hybrid DFT (HSE06) gives TiVCl6 (P-31m) a calculated VBM–CBM gap of 1.47 eV.

DFT (r2SCAN) gives Sc3RhGa3Sn2 (P-62m) a calculated VBM–CBM gap of 0.00 eV.

hybrid DFT (HSE06) gives CeYS3 (Pnma) a calculated VBM–CBM gap of 1.55 eV.

r2SCAN+U gives CdMnPuO6 (P-31c) a calculated VBM–CBM gap of 1.01 eV.